amorphous InGaZnO4 surface with OH at an areal density of 6.9 nm⁻², surface O atom (bonded to Zn and Ga, and to Mo of the adsorbate; 0.6 Å below the adsorbate-free surface's top heavy atom) beside reacted MoO2Cl2 (split into ClMoO2 (on O) and Cl (on Ga)), coverage 0.86 × 10¹⁴ cm⁻²; r²SCAN+rVV10 (remark: one small patch, and a learned potential made the glass; the surface is metastable, as it has a lower form; other products may be lower); bond length O-Zn 1.96 Å; bond length O-Ga 2.07 Å; bond length O-Mo (to the adsorbate) 1.85 Å